[r²SCAN+U] monoclinic strontium manganese tantalum oxide (Sr2MnTaO6) (space group C2/m, monoclinic): hole effective mass at 7° from [101] = 1.1 m_0, hole eff. mass (b direction) = 1.2 m_0, hole effective mass at 6° from [10−1] = 3.0 m_0
[DFT (r2SCAN)] orthorhombic hafnium ruthenium telluride (Hf8RuTe6) (space group Pmmn, orthorhombic), recoil-free γ-ray resonance absorption by ruthenium-99: Ru Mössbauer shift δ (w.r.t. Ru metal) = 0.31 mm/s, e²qQ for Ru = 0.81 mm/s, electric field gradient Vzz at Ru = 10.4 ×10²¹ V/m², asymmetry parameter η of the Ru EFG tensor = 0.11